Relaxed structures from a DFT study of a free-standing 1.91 nm thick (001) film of RhSi (Pnma); 24 atomic layers, both faces Si-terminated and cut 0.93 Å above the next Rh layer

They can include metastable forms, forms that only their symmetry keeps from distorting, and reference structures, such as a clean host or a free molecule. Many lattices were held, and may come from another functional.

A film (12 Rh and 12 Si atoms), relaxed in PBEsol:
24
Lattice="3.0909 0 0 0 5.5466 0 0 0 33.4" pbc="T T F"
Si 2.318 3.951 7.766
Rh 0.773 5.533 8.544
Rh 0.773 2.728 9.073
Si 2.318 1.029 10.027
Si 0.773 4.495 10.718
Rh 2.318 2.794 11.639
Rh 2.318 0.011 12.249
Si 0.773 1.735 13.167
Si 2.318 3.796 13.899
Rh 0.773 5.526 14.808
Rh 0.773 2.752 15.415
Si 2.318 1.023 16.339
Si 0.773 4.524 17.061
Rh 2.318 2.795 17.985
Rh 2.318 0.02 18.592
Si 0.773 1.75 19.501
Si 2.318 3.811 20.233
Rh 0.773 5.535 21.151
Rh 0.773 2.753 21.761
Si 2.318 1.052 22.682
Si 0.773 4.517 23.373
Rh 2.318 2.819 24.327
Rh 2.318 0.014 24.856
Si 0.773 1.596 25.634

A film (12 Rh and 12 Si atoms), relaxed in r2SCAN:
24
Lattice="3.0909 0 0 0 5.5466 0 0 0 33.4" pbc="T T F"
Si 2.318 3.956 7.703
Rh 0.773 5.537 8.5
Rh 0.773 2.737 9.021
Si 2.318 1.031 9.988
Si 0.773 4.504 10.681
Rh 2.318 2.797 11.612
Rh 2.318 0.015 12.214
Si 0.773 1.751 13.147
Si 2.318 3.802 13.881
Rh 0.773 5.543 14.8
Rh 0.773 2.766 15.401
Si 2.318 1.018 16.339
Si 0.773 4.529 17.061
Rh 2.318 2.78 17.999
Rh 2.318 0.004 18.6
Si 0.773 1.745 19.519
Si 2.318 3.795 20.253
Rh 0.773 5.532 21.186
Rh 0.773 2.75 21.788
Si 2.318 1.042 22.719
Si 0.773 4.515 23.412
Rh 2.318 2.81 24.379
Rh 2.318 0.01 24.9
Si 0.773 1.591 25.697
